Simulation summary

Calculations on a surface Cl atom (bonded to Mo of the adsorbate; 0.8 Å below the adsorbate-free surface's top heavy atom) beside reacted MoO2Cl2 (turned into Cl3MoO2 (with Cl from the slab, on Si)) on Si₀.₅Ge₀.₅(100)-2×1 with 1 ML of Cl (one on every dimer atom) (areal coverage of 0.82 per square nanometer) with r2SCAN on r2SCAN+rVV10 geometries (remark: one random arrangement of the alloy; other products may be lower) yield a ground-state QTAIM charge of Cl of -0.55 e. With r2SCAN on r2SCAN+rVV10 geometries, we obtain for a Cl atom (bonded to 2 Hf of the surface; Cl-surface Hf 2.51 to 2.79 Å) of reacted Si2Cl6 (split into Cl4Si2 (on O) and 2 × Cl (on Hf)) on bare, unpassivated (001) surface of the monoclinic polymorph of HfO₂ (areal coverage of 0.95 per square nanometer) (remark: the surface is metastable, as it has a lower form; other products may be lower) a ground-state QTAIM charge of Cl of -0.70 e, a Bader charge on core-ionised Cl, counting the hole's positive charge of 0.02 e and a core-hole-induced increase in the adsorbate's Bader electron count (overestimates CT) of 0.19. Calculations on a Cl atom (bonded to Mo, and to Ti of the surface; Cl-Mo 2.43 Å, Cl-surface Ti 2.65 Å) of intact adsorbed MoOCl4 on clean anatase TiO₂(101) surface (areal coverage of 0.86 per square nanometer) with r2SCAN on r2SCAN+rVV10 geometries (remark: partly dissociated, with a bond stretched by over 18%; at best metastable, as a reacted form is lower) yield a ground-state QTAIM charge of Cl of -0.55 e, a Bader charge on core-ionised Cl, counting the hole's positive charge of 0.05 e and a core-hole-induced increase in the adsorbate's Bader electron count (overestimates CT) of 0.21. With r2SCAN on r2SCAN+rVV10 geometries, we obtain for a Cl atom (bonded to Si) of intact adsorbed SiMeCl3 on clean (111) surface of rhodium (areal coverage of 1.01 per square nanometer) (remark: at best metastable, as a reacted form is lower) a ground-state QTAIM charge of Cl of -0.74 e. With r2SCAN on r2SCAN+rVV10 geometries, we obtain for a Cl atom (in Cl5W; bonded to W; Cl-W 2.31 Å) of reacted WCl6 (split into Cl5W (on O and Zr) and Cl (on Zr)) on bare monoclinic ZrO2(-111) (coverage 0.75 per nm²) (remark: other products may be lower; less sure, as electrons probably drifted into a level that the hole pulls down) a Bader charge on core-ionised Cl, counting the hole's positive charge of 0.11 e and a core-hole-induced increase in the adsorbate's Bader electron count (overestimates CT) of 0.32.